Computed values

SnZrHfTe6 in P312
functional: rVV10
remark: without LO-TO splitting
top zone-centre optical mode: 175 cm^-1

AgRbBr2 in R-3m, constrained to the RbKBr2 lattice
functional: DFT (PBEsol)
frequency of the lowest Γ-point optical mode (negative values denote imaginary frequencies): -45.75 cm^-1
one-third of the trace of the high-frequency dielectric tensor: 3.415
long-wavelength refractive index n∞ averaged over polarisation directions: 1.848

Ga2Rh2Ge in P-3m1
functional: TM
remark: doubtful: the cell isn't fully relaxed
atomic volume: 15 Å³/atom

TiZrAs in I4/mmm, under an applied pressure of 5 GPa
functional: r2SCAN meta-GGA
D(E) averaged from about 0.2 eV below to about 0.2 eV above EF: 0.473 states/eV per atom

Al7Ag in Cmmm
functional: DFT (PBEsol)
atomic volume: 16 Å³/atom

zirconium tungstate in P-3m1
functional: HSE06+D3
theoretical electronic band gap: 5.0 eV
lab value: ZrW2O8 (P213): band gap = 4.0 eV (powder)

AlGa7As7P in R3m
functional: r2SCAN meta-GGA
frequency of the lowest Γ-point optical mode (negative values denote imaginary frequencies): 33.44 cm^-1

PbGeTe4 in I422
functional: LDA+SOC
D(E) averaged from about 0.2 eV below to about 0.2 eV above EF: 0.219 states/eV per atom

ZrTlLiF6 in P312, +1.5% biaxial strain parallel to (0001)
functional: HSE06 hybrid DFT
theoretical Eg^dir: 6.934 eV

Hg5CdS2Se4 in P1, +1% biaxial strain parallel to (001)
functional: BLYP
theoretical electronic band gap: 0.0 eV

W3Ta2Ti in P-3m1
functional: DFT (PBEsol)
compression modulus: 244 GPa

AgLi3Ba4As4 in Imm2
functional: r2SCAN meta-GGA
remark: doubtful
effective mass of electrons: 0.40 m_0

In3Al2LaTe6 in Cm
functional: PET-OMat-S (machine-learned potential)
atomic volume: 32 Å³/atom

CuIr in P4/nmm
functional: r2SCAN meta-GGA
remark: without LO-TO splitting
top zone-centre optical mode: 238 cm^-1

Mn2NbHf in P4/mmm
functional: r2SCAN meta-GGA
formation energy per atom: 0.0 eV atom⁻¹

AgMnAlTe3 in Cm
functional: PET-OMat-S+D3(BJ) (machine-learned potential)
remark: not the ground state
formation energy per atom: -0.2 eV atom⁻¹

rock-salt aluminium arsenide
functional: MACE-MPA-0 (machine-learned potential)
energy difference ΔE with respect to the zincblende phase: 271.1 meV per atom

Pt3Ti3Ge2C in I-4m2
functional: r2SCAN meta-GGA
a: 4.189 angstrom
c lattice constant: 16.88 angstrom
D_calc: 9.936 g/cm3
average nearest-neighbor distance ⟨dNN⟩: 2.487 angstrom

Sn3Ge3N8 in R-3m
functional: GLLB-SC
theoretical electronic band gap: 1.9 eV

Ta2GaC in R-3m
functional: DFT (PBEsol)
remark: without LO-TO splitting
top zone-centre optical mode: 700 cm^-1

Sr3AsClBr2 in P4/mmm
functional: DFT (PBEsol)
remark: without LO-TO splitting
top zone-centre optical mode: 166 cm^-1

SnBePAs in Cc
functional: PET-OMat-S (machine-learned potential)
compression modulus: 66 GPa

Sb3GaSe2S2Te2 in Cm
functional: DFT-LDA
remark: doubtful
directionally averaged hole effective mass (harmonic mean): 0.344 m_0

InAl4Sb3As2 in I-4m2
functional: DFT (PBEsol)
formation energy per atom: -0.2 eV atom⁻¹